When F on O's site next to Sc on Hf's site in HfZrO4 [Pc] (polar orthorhombic phase, Hf and Zr in alternate (001) planes, charge 0, on the O site with 2 Hf at 2.04 to 2.13 Å and 1 Zr at 2.17 Å, atom: Sc with 6 O at 2.11 to 2.31 Å and 1 F at 2.15 Å, part of the defect) is calculated with PBEsol ΔSCF on r²SCAN geometries (remark: such values missed their lab check, which had only other elements), the core-level Sc 2p binding-energy shift (relative to Sc on Hf's site at charge -1) is 0.35 eV. We ran PBEsol ΔSCF on r²SCAN geometries on Sc on Si's site next to Si on C's site in 4H-SiC [P63mc] (4H polytype, charge +1, on the Si site with 4 C at 1.88 to 1.89 Å and the C site with 4 Si at 1.88 to 1.90 Å, atom: Sc with 3 C at 2.13 to 2.17 Å and 1 Si at 2.58 Å, part of the defect) (remark: such values missed their lab check, which had only other elements) and found that its core-level Sc 2p binding-energy shift (relative to Sc on Si's site at charge -1) is 1.48 eV. We ran r²SCAN ΔSCF on a nearest-neighbor Zr_Sc–V_O pair in cubic Sc2O3 (charge +1, on the Sc site with 6 O at 2.08 to 2.16 Å, atom: Sc with 5 O at 2.06 to 2.14 Å, 2.1 Å from the defect) (remark: such values missed their lab check, which had only other elements) and found that its core-level Sc 2p binding-energy shift (relative to the same site in the perfect crystal) is -0.51 eV, its core-level Sc 2p binding-energy shift (relative to the mean over Sc's sites in the perfect crystal) is -0.54 eV, its initial-state part of the Sc 2p shift (relative to the same site in the perfect crystal) is 0.21 eV and its final-state (screening) part of the Sc 2p shift (relative to the same site in the perfect crystal) is -0.72 eV. We ran HSE06 ΔSCF on r²SCAN geometries on a nearest-neighbor Sc_Zr–V_O pair in monoclinic ZrO2 [P2_1/c] (charge +1, on the O site with 3 Zr at 2.05 to 2.16 Å, atom: Sc with 6 O at 2.06 to 2.25 Å, part of the defect) (remark: such values missed their lab check, which had only other elements) and found that its core-level Sc 2p binding-energy shift (relative to Sc on Zr's site at charge -1) is 0.42 eV. When O on N's site next to Sc on Al's site in wurtzite AlN [P63mc] (charge +1, atom: Sc with 3 N at 2.02 to 2.06 Å and 1 O at 2.10 Å, part of the defect) is calculated with r²SCAN ΔSCF (remark: such values missed their lab check, which had only other elements), the core-level Sc 2p binding-energy shift (relative to Sc on Al's site at charge 0) is 1.11 eV, the initial-state part of the Sc 2p shift (relative to Sc on Al's site at charge 0) is 1.13 eV and the final-state (screening) part of the Sc 2p shift (relative to Sc on Al's site at charge 0) is -0.02 eV.